Computed values

Formula  Symmetry  Case  Functional  Remark  Substitution energy [eV]
RuN2  Pnnm  Zn substituting for Ru, 1 in 8  HSE06  doubtful: it includes the strain energy of another functional's geometry  0.54
Hf2TiC3  P-3m1  P substituting for C (site 3 of 4), 1 in 24  r2SCAN+SOC  doubtful: it includes the strain energy of another functional's geometry  0.98
CdI2-type ZrTe₂  -  Ta replacing Zr (Ta_Zr), substitution level 1/9  PET-MAD-S 1.6 (machine-learned potential)  doubtful: it includes the strain energy of another functional's geometry  2.19
FeSi-type PdAl  -  Ni replacing Pd (Ni_Pd), substitution level 1/16  HSE06  -  0.96
indium sulfide (In₂S₃)  R3̄c, rhombohedral  Bi replacing S (Bi_S), substitution level 1/18  LDA  doubtful: it includes the strain energy of another functional's geometry  2.64
Ta-W-Ru compound Ta₄WRu₃  I4/mmm, tetragonal  Nb replacing Ta (Nb_Ta), substitution level 1/16  r2SCAN+D3(BJ)-ATM  -  0.23
monoclinic CaGe₂O₅  -  Si replacing Ge (Si_Ge) (6-fold site), substitution level 1/8  MACE-MPA-0+D3(BJ) (machine-learned potential)  -  -2.77
Mg-Ti-Ta compound MgTiTa  P4/nmm, tetragonal  W replacing Ta (W_Ta), substitution level 1/8  MACE-MPA-0 (machine-learned potential)  -  -0.20
Pd2BiO4  P-1  Pt substituting for Pd (site 3 of 4), 1 in 8  r2SCAN+SOC  doubtful: it includes the strain energy of another functional's geometry  0.16
ordered Sn₀.₂₅Si₀.₂₅Ge₀.₅  Pmc2₁, orthorhombic  Pb replacing Sn (Pb_Sn) (site 1 of 2), substitution level 1/8  PET-OMAD-S (machine-learned potential)  -  0.57
Mg-Ga compound Mg₈Ga  I4/mmm, tetragonal  Sn replacing Ga (Sn_Ga), substitution level 1/8  PBEsol  -  -0.33
strontium titanium fluoride (SrTiF₅)  C2/c, monoclinic  Zr replacing Ti (Zr_Ti), substitution level 1/4  HSE06  doubtful: it includes the strain energy of another functional's geometry  0.87
Y2Hf3Zn2  R3m  Al substituting for Zn (next to 4 Hf, 4 Y and 3 Zn), 1 in 8  HSE06  doubtful: it includes the strain energy of another functional's geometry  -0.18
L12 TaRh₃  Pm3̄m, cubic  W replacing Rh (W_Rh), substitution level 1/24  LDA  doubtful: it includes the strain energy of another functional's geometry  1.25
wolframite-type ScNbO₄  -  Ir replacing Sc (Ir_Sc), substitution level 1/8  rev-vdW-DF2  doubtful: it includes the strain energy of another functional's geometry  8.51
CuAu-ordered CuInS₂  -  Mo replacing In (Mo_In), substitution level 1/8  r2SCAN+D3(BJ)-ATM  doubtful: it includes the strain energy of another functional's geometry  1.66
Ge1 Ni6 Te2  I4mm, tetragonal  Se replacing Te (Se_Te) (8-fold site), substitution level 1/8  AM05  doubtful: it includes the strain energy of another functional's geometry  -0.08
La2Pd3AuP4  C222  Te substituting for P (site 2 of 3), 1 in 12  HSE06  doubtful: it includes the strain energy of another functional's geometry  1.23
WP2  Cmc21  Cr substituting for W, 1 in 12  PBEsol  -  0.10
Al3 As2 Ga5 Sb6  Pm, monoclinic  C replacing As (C_As) (next to 2 Al and 2 Ga), substitution level 1/4  HSE06  -  3.14
Ruddlesden-Popper Ba₂SnO₄  I4/mmm, tetragonal  Ti replacing Sn (Ti_Sn), substitution level 1/5  MACE-MPA-0 (machine-learned potential)  -  -4.33
Nb8AsP7  Amm2  S substituting for P (site 4 of 5), 1 in 14  r2SCAN  -  -0.33
Sc-Pd-Cu-Sn compound ScPdCuSn  F4̄3m, cubic  Si replacing Sn (Si_Sn), substitution level 1/8  rev-vdW-DF2  doubtful: it includes the strain energy of another functional's geometry  -0.30
Sc-Rh-Pt compound ScRh₂Pt  P4/mmm, tetragonal  Zr replacing Sc (Zr_Sc), substitution level 1/8  PET-MAD-S 1.6 (machine-learned potential)  -  -0.35
Al2 In1 P2 Sb1  Cm, monoclinic  N replacing P (N_P) (next to 3 Al and 1 In), substitution level 1/12  PBEsol  -  0.33
barium titanium oxide (BaTiO₃)  C222₁, orthorhombic  Cs replacing Ba (Cs_Ba) (site 1 of 2), substitution level 1/6  AM05  doubtful: it includes the strain energy of another functional's geometry  5.22
Rh-Ni-Al compound RhNiAl₂  P4/mmm, tetragonal  Ge replacing Al (Ge_Al) (site 1 of 2), substitution level 1/12  WC  doubtful: it includes the strain energy of another functional's geometry  1.36
tantalum molybdenum nitride (TaMoN)  P4/nmm, tetragonal  Pb replacing Ta (Pb_Ta), substitution level 1/8  r2SCAN-L  doubtful: it includes the strain energy of another functional's geometry  5.74
iridium silicide (Ir₂Si)  Pnma, orthorhombic  Co replacing Si (Co_Si), substitution level 1/8  r2SCAN+rVV10  doubtful: it includes the strain energy of another functional's geometry  2.16
Ti-Cr-Ga compound Ti₄CrGa₃  I4/mmm, tetragonal  Ta replacing Ti (Ta_Ti), substitution level 1/16  MS-PBEl  doubtful: it includes the strain energy of another functional's geometry  0.75
C1 Cr2 N3 W2  P6̄m2, hexagonal  Si replacing C (Si_C), substitution level 1/4  PBEsol  -  1.34
lanthanum silver copper germanide (La₂AgCu₄Ge₃)  P4̄m2, tetragonal  Ga replacing Ge (Ga_Ge) (4-fold site), substitution level 1/12  PBEsol  -  0.15